DFT results

According to PBEsol, quasi-harmonic to first order, LiSrSF in #129 has an average linear thermal expansion coefficient at 300 K (PBEsol) of 19.1 ppm/°C, a thermodynamic Gruneisen parameter γ<sub>th</sub> from PBEsol at T = 300 K of 1.40, an isochoric thermal pressure coefficient at 300 K calculated with the PBEsol functional of 2.98 MPa/K, a (1/a)(da/dT) at 300 K from PBEsol of 19.2 ppm/°C, an axial thermal expansivity in the b direction at 300 K from DFT-PBEsol of 19.2 ppm/°C and an axial thermal expansivity in the c direction at 300 K from DFT-PBEsol of 18.9 ppm/°C.

At the PBEsol, quasi-harmonic to first order level, RbSrBi in #129 shows an average linear thermal expansion coefficient at 300 K (PBEsol) of 21.7 ppm/°C, a thermodynamic Gruneisen parameter γ<sub>th</sub> from PBEsol at T = 300 K of 1.28 and an isochoric thermal pressure coefficient at 300 K calculated with the PBEsol functional of 1.10 MPa/K.